DFT results

According to Stillinger-Weber (force field), Zn7S3Te4 [R3m] (remark: without LO-TO splitting) has a highest zone-center phonon of 436 cm-1. At the MACE-MPA-0 (machine-learned potential) level, CsRb2PO4 [I-42m] (remark: without LO-TO splitting) shows a highest zone-center phonon of 924 cm-1. At the MACE-MPA-0 (machine-learned potential) level, Y6As2P3Te [C2/m] (remark: without LO-TO splitting) shows a highest zone-center phonon of 282 cm-1. At the vdW-DF level, W3MoO12 [Pmmm] (remark: without LO-TO splitting) shows a highest zone-center phonon of 986 cm-1. At the PBEsol level, Rb4ZrTiP4 [I222] (remark: without LO-TO splitting) shows a highest zone-center phonon of 386 cm-1. According to r²SCAN+D3(BJ)-ATM, Ge2H6O2Te [Cmcm] (remark: without LO-TO splitting) has a highest zone-center phonon of 2225 cm-1. At the PET-MAD-S 1.6 (machine-learned potential) level, Ga2AlB2N5 [R3m] (remark: without LO-TO splitting) shows a highest zone-center phonon of 1212 cm-1. According to rVV10, MnGeSe4 [C2/m] (remark: without LO-TO splitting) has a highest zone-center phonon of 259 cm-1. At the r2SCAN level, Rb2AgP [Cmcm] (remark: without LO-TO splitting) shows a highest zone-center phonon of 287 cm-1. At the PBEsol level, half-Heusler TiNiGe (remark: without LO-TO splitting) shows a highest zone-center phonon of 289 cm-1. According to r²SCAN+D3(BJ), C18H12N2S2 [P-1] (remark: without LO-TO splitting) has a highest zone-center phonon of 3296 cm-1. At the EAM (force field) level, Fe3Co3Pd2 [P4mm] (remark: without LO-TO splitting) shows a highest zone-center phonon of 292 cm-1. According to EAM (force field), Ti6CoCu [I4/mmm] (remark: without LO-TO splitting) has a highest zone-center phonon of 280 cm-1. At the MACE-MPA-0+D3(BJ) (machine-learned potential) level, InGa3Al4P8 [R3m] (remark: without LO-TO splitting) shows a highest zone-center phonon of 461 cm-1. At the PBEsol+U level, CaMnF6 [P312] (remark: without LO-TO splitting) shows a highest zone-center phonon of 599 cm-1. At the SevenNet-l3i5 (machine-learned potential) level, NbV3 [P4/nmm] (remark: without LO-TO splitting) shows a highest zone-center phonon of 234 cm-1. According to PBEsol, Nb2WTiO8 [Cmmm] (remark: without LO-TO splitting) has a highest zone-center phonon of 688 cm-1. According to PET-OMat-S (machine-learned potential), AgCo2Sn4 [R-3m] (remark: without LO-TO splitting) has a highest zone-center phonon of 196 cm-1. According to r²SCAN+D3(BJ)-ATM, C10Br8 [P21/c] (remark: without LO-TO splitting) has a highest zone-center phonon of 1529 cm-1. According to r2SCAN, Ti2Cu3Ga [Cmmm] (remark: doubtful; without LO-TO splitting) has a highest zone-center phonon of 271 cm-1. At the MACE-MPA-0 (machine-learned potential) level, SbAl4PAs4 [R3m] (remark: without LO-TO splitting) shows a highest zone-center phonon of 386 cm-1. At the PET-OMat-S (machine-learned potential) level, In2Al2As3Sb [R3m] (remark: without LO-TO splitting) shows a highest zone-center phonon of 343 cm-1. At the PET-OMat-S (machine-learned potential) level, Sn2Si11C [Imm2] (remark: without LO-TO splitting) shows a highest zone-center phonon of 515 cm-1. At the PET-MAD-S 1.6+D3(BJ) (machine-learned potential) level, Ag2AlGaS4 [I-4] (remark: without LO-TO splitting) shows a highest zone-center phonon of 430 cm-1.